Computed values

With r2SCAN+rVV10, we obtain for YMo4Cu3O12 (space group #204) a near-Fermi-level density of states (DOS, window half-width ≈ 0.4 eV) of 0.508 states/eV per atom. With r2SCAN, we obtain for Ti12AlSi5C6 (space group #189) a D_calc of 4.322 g cm⁻³, a mean nearest-neighbour distance of 2.258 Å, a length of lattice vector a of 5.281 Å, a lattice parameter c of 12.95 Å and an average distance from the Ti site to its 3 nearest neighbors of 2.116 Å. Experimentally, SnO2 (tetragonal, P42/mnm) has a formation enthalpy of -580.7 kJ/mol (298 K). With PBEsol, we obtain for anatase-type SnO2 a formation energy per atom of -1.7 eV/atom. Calculations on MgHg2S3 (space group #8) (Cm-ordered) with r2SCAN yield a formation energy per atom of -0.7 eV/atom.